Simulation summary

| compound | case | functional | H-N distance (bond that the reaction forms) [Å] | H-N Mayer bond order (bond that the reaction forms) |
|---|---|---|---|---|
| product complex of the gas-phase protolysis Hf(N(CH3)2)4 + (CH3)2NNH2 → Hf(CH3N(CH3)NH)(N(CH3)2)3 + HN(CH3)2 | spin singlet | ωB97X-D3(BJ) | 1.01 | 0.93 |
| reactant complex of the gas-phase protolysis Nb((CH3)3CN)(N(CH3)2)3 + (CH3)2NNH2 → Nb(CH3N(CH3)NH)((CH3)3CN)(N(CH3)2)2 + HN(CH3)2 | spin singlet | ωB97X-D3(BJ) | 2.30 | 0.00 |